Computed values

Within PBEsol, Ti3In [I4/mmm] is found to have an E_form of -0.2 eV/atom. Within EAM (force field), AlW8 [No. 139] is found to have a volume per atom of 16 Å³/atom. SmInTeSe [No. 160] was studied in PBEsol, where its volume per atom equals 30 Å³/atom. Within mBEEF, MnC18N5H16O4 [No. 2] (+4.5% uniaxial strain along [001]) is found to have a net spin moment of 0.1 μ_B/atom.